HF/SnO₂(110) (rutile, 7.0 molecules nm⁻² adsorbed on the clean surface), reaction HF(g) → HF(surface, split or whole), lateral cell area of 1.29 nm² / r²SCAN+rVV10 (remark: not checked against measurements; sensitive to the slab's thickness) / integral reaction energy at this coverage, averaged from zero coverage: -1.65 eV / mean energy of reaction for raising the coverage from 4.7 per nm² to this value: -0.72 eV